formula  symmetry  system  theory  calculated widest gap near the Fermi level [eV]  calculated gap between filled and empty levels [eV]
Mg2PdO4  Cmmm  S-for-O substitution (4-fold site), 6.25% S  HSE06  2.728  2.728